(010)-oriented CoAlO3 surface in Pna21, spin-restricted | r2SCAN | ionization energy: 6.3 eV
(110)-oriented EuZrSi2O7 surface in C2 | r2SCAN (remark: may be polar) | surface energy: 1.3 J/m2
YSF in P213, (110) surface | r2SCAN+rVV10 | surface energy: 0.9 J/m2
(22-3)-oriented Hf2Ta4Rh5Ir2Sb7 surface in C2 | r2SCAN (remark: may be polar) | surface energy: 1.8 J/m2
NbMnSi in Pnma | r2SCAN | formation energy: -0.6 eV/atom
Sr3Sn2Se5 in P-1, neutral vacant Se site, Se-rich regime | r2SCAN+rVV10 | formation energy: 3.3 eV
MgWO4·H2O in P-1 | r2SCAN | formation energy: -2.1 eV/atom
K2FeSi3O9 in P-1 | r2SCAN+U | shear modulus: 35 GPa | Young's modulus: 90 GPa
Na3NbS4 in P-421c | r2SCAN+rVV10 | density: 2.68 g/cm³ | energy above competing phases: 18 meV/atom | cohesive energy: 4.10 eV/atom
Ag6BiSbS8 in P-42m | r2SCAN+rVV10 | volume: 24 Å³/atom
Sr7Ag24BeF48 in Cm | r2SCAN | density: 5.12 g/cm³ | energy above competing phases: 77 meV/atom | cohesive energy: 3.63 eV/atom | states at Fermi level: 0.16 per eV per atom
TlScW2O8 in C2/c | HSE06 | calculated band gap: 3.5 eV
Mg2SeS in Pmc21 | r2SCAN | formation energy: -1.6 eV/atom
ErAl3Ge3 in R-3 | r2SCAN (remark: 4f moments left out) | net magnetic moment: 0.0 μB/atom
RhZnP in Pnma | r2SCAN | volume: 14 Å³/atom
LiMg4InS6 in C2/m | derived from HSE06, and from the study of doping limits (r2SCAN, against HSE06's band edges) | span between the two doping limits: 0.98 eV
(10-10)-oriented Mn2FeN3 surface in P-3m1 | r2SCAN | surface energy: 1.1 J/m2
CoPt2 in P63mc | PBEsol | shear modulus: 96 GPa | Young's modulus: 257 GPa
TlHoTe2 in R-3m | r2SCAN+rVV10 | volume: 34 Å³/atom
CsIrAs2Se6 in C2/m | rev-vdW-DF2 | net magnetic moment: 0.0 μB/atom
gamma-CaP2O6 | r2SCAN | formation energy: -2.7 eV/atom; vs experiment: CaP2O6 (amorphous): formation enthalpy = -587 kcal/mol (298 K, glassy)
Co3SbTe3Se2 in P21 | r2SCAN | shear modulus: 55 GPa | Young's modulus: 137 GPa
CsAlSe2 in C2/c | r2SCAN | density: 3.79 g/cm³ | energy above competing phases: -109 meV/atom | cohesive energy: 3.73 eV/atom
HgAs2O6 in P-31m | HSE06 | calculated least direct gap: 3.48 eV | calculated band gap with spin-orbit coupling: 2.55 eV